uncovered, distorted (100) face of TaN in its cubic phase, surface Ta atom (bonded to 4 N, and to Cl of the adsorbate; 0.1 Å above the adsorbate-free surface's top heavy atom) beside reacted SiCl2 (split into ClSi (on N and Ta) and Cl (on Ta)), at a coverage of 0.65/nm² | r²SCAN ΔSCF on r²SCAN+rVV10 geometries (remark: its lab check passed, but had no case like this; the thin slab distorts; the surface is metastable, as it has a lower form; includes a rearrangement of the slab; the slab is probably too thin, so it may be 0.4 eV off; other products may be lower) | core-level Ta 4f7/2 binding-energy shift (relative to the substrate's own line) 0.10 eV | initial-state part of the Ta 4f7/2 shift (relative to the substrate's own line) 0.01 eV | final-state (screening) part of the Ta 4f7/2 shift (relative to the substrate's own line) 0.09 eV